{"formula": "amorphous InGaZnO₄", "case": "24 In atoms, undefected host, quenched structure no. 2", "xc": "HSE06 on r2SCAN geometries", "remark": "such values missed their lab check, which had only other elements; a learned potential made the glass", "absolute indium-115 quadrupolar coupling C_Q averaged over all indium atoms [MHz]": 200, "mean absolute ¹¹⁵In C_Q of the 12 InO5 sites [MHz]": 235, "mean absolute ¹¹⁵In C_Q of the 12 InO6 sites [MHz]": 164}